With BLYP, we obtain for Na2PdC2 in #164 a V/N of 19.2 Å^3/atom.
Calculations on ordered ZrS0.5SeTe0.5 in #8 with r2SCAN+rVV10 (remark: doubtful: it includes the strain energy of another functional's geometry) yield a formation enthalpy of -1.49 eV per atom.
With r2SCAN+D3(BJ)-ATM, we obtain for ordered In0.5Ga0.5P0.5Sb0.5 in #160 (biaxial ε∥ = -0.5%, (0001) plane) a strain-induced change in total energy of 0.574 meV/atom and a mean in-plane normal stress in the tension-positive convention of -0.660 GPa.
When unstrained Pt0.5Ni0.5 (alloy, disordered fcc, Fm-3m) is measured, the band gap is 0 eV (a metal, no gap). Calculations on PtNi in #166 (lattice parameters set to PtCu values) with GGA-PBEsol yield a calculated band gap of 0.00 eV.